| compound | symmetry | system | functional | work function Φ [eV] |
|---|---|---|---|---|
| LaTiO3 | C2/m | (100) surface, 13.1 Å film | optB86b-vdW | 2.06 |